Computed values

When (cyclopentadienyl)tris(dimethylamido)zirconium adsorbed on a full inhibitor layer of butanethiol (bound by BuSH + OH* → C4H9S* + H2O; 3.3 per nm²), less one molecule per cell, on amorphous HfO2 with 6.7 OH per nm² (1.19 nm² cell) is calculated with optB88-vdW//r²SCAN+rVV10 (remark: not checked against measurements; one patch of a glass that a learned potential made), the E_ads of the molecule (negative = bound) is -1.28 eV.
When the reaction [C4H9S]* + Ru(acac)2(CO)2 → acac* + [C4H9S]Ru(acac)(CO)2 (Ru(acac)2(CO)2 = bis(acetylacetonato)dicarbonylruthenium) at a full inhibitor layer of butanethiol (bound by BuSH → C4H9S* + ½ H2; 6.1 per nm²), less one molecule per cell, on bare Cu(111) (1.48 nm² cell, gas at 10 Pa) is calculated with transition-state theory on optB88-vdW//r²SCAN+rVV10 (remark: not checked against measurements; a lower path may exist; a surface atom is drawn up, over an unknown barrier; an inhibitor lifts off the surface, over an unknown barrier; from a constrained structure, not a true saddle; the final products' energy is unknown; with estimated vibrations), the common logarithm of the net per-site reaction rate in s⁻¹ at 150 °C, competition from other reactions ignored is -37.9, the common logarithm of the net per-site reaction rate in s⁻¹ at 250 °C, competition from other reactions ignored is -31.1 and the common logarithm of the net per-site reaction rate in s⁻¹ at 350 °C, competition from other reactions ignored is -26.4.
We ran RPBE//r²SCAN+rVV10 on the reaction C5H9O2* + H2 → tBuCOOH + H* at a full inhibitor layer of pivalic acid (bound by tBuCOOH → C5H9O2* + ½ H2; 3.9 per nm²) on bare TiN(100) (1.78 nm² cell) (remark: r2SCAN+rVV10 missed its lab check on layers' densities and losses; the reference surface relaxed to a lower form) and found that its reaction energy to the adsorbed products, relative to the separated reactants is 1.89 eV, its energy of the separated products relative to the separated reactants is -0.03 eV and its E_des of the gaseous product is -1.92 eV.
We ran ωB97M-V//r²SCAN+rVV10 on tetrakis(dimethylamido)hafnium adsorbed on a full inhibitor layer of aniline (bound by aniline → C6H6N* + H*; 1.4 per nm²) on dried amorphous SiO2, with strained, exposed Si and 1.4 free OH per nm² (1.45 nm² cell) (remark: not checked against measurements; one patch of a glass that a learned potential made; the slab has a lower form) and found that its E_ads of the molecule (negative = bound) is -2.09 eV.
When the reaction Mo(cht)(CO)3 → C10H7MoO3* + H* (by C-H scission; Mo(cht)(CO)3 = tricarbonyl(cycloheptatriene)molybdenum) at a full inhibitor layer of ethanol (bound by EtOH → C2H5O* + ½ H2; 6.7 per nm²), less one molecule per cell, on bare W(110) (1.48 nm² cell) is calculated with r²SCAN+rVV10 (remark: an unconfirmed saddle; the inhibitors move aside, over an unknown barrier; the reference layer relaxed to a lower form), the reacting C-H distance at the transition state is 1.54 Å, the reacting H-W distance at the transition state is 1.82 Å and the reacting C-W distance at the transition state is 2.20 Å.
When the reaction Ru(acac)3 → Ru(acac)2* + acac* (Ru(acac)3 = tris(acetylacetonato)ruthenium) at a full inhibitor layer of aniline (bound by aniline → C6H6N* + ½ H2; 1.9 per nm²), less one molecule per cell, on clean Ru(0001) (10 Pa gas pressure, 1.57 nm² cell) is calculated with transition-state theory on rev-vdW-DF2//r²SCAN+rVV10 (remark: not checked against measurements; its electronic state is in doubt; the product can fall back, so it assumes a further step that takes 1 s; with estimated vibrations), the common logarithm of the net per-site reaction rate in s⁻¹ at 150 °C, competition from other reactions ignored is -6.6, the common logarithm of the net per-site reaction rate in s⁻¹ at 250 °C, competition from other reactions ignored is -5.0 and the common logarithm of the net per-site reaction rate in s⁻¹ at 350 °C, competition from other reactions ignored is -3.9.
We ran transition-state theory on ωB97M-V//r²SCAN+rVV10 on bis(acetylacetonato)dioxomolybdenum adsorbed on a full inhibitor layer of (dimethylamino)trimethylsilane (bound by SiMe3(NMe2) + H* → SiC3H9* + C2H7N; 2.7 per nm²) on amorphous Al2O3 surface with an OH density of 7.2 nm⁻² (A = 1.11 nm² per cell) (remark: not checked against measurements; one patch of a glass that a learned potential made; the slab has a lower form; with estimated vibrations) and found that its activation energy of non-dissociative desorption at 250 °C (Arrhenius) is 0.87 eV, its log10 of the rate constant for non-dissociative desorption in s⁻¹ at 150 °C is 8.1, its log10 of the rate constant for non-dissociative desorption in s⁻¹ at 250 °C is 10.1 and its log10 of the rate constant for non-dissociative desorption in s⁻¹ at 350 °C is 11.5.
When MoCl5 adsorbed on a full inhibitor layer of iodoethane (bound by EtI → C2H5* + I*; 2.6 per nm²) on clean Mo(110) (A = 1.54 nm² per cell) is calculated with r²SCAN+rVV10 (remark: not checked against measurements; the inhibitors move aside, over an unknown barrier), the E_ads of the molecule (negative = bound) is -4.15 eV.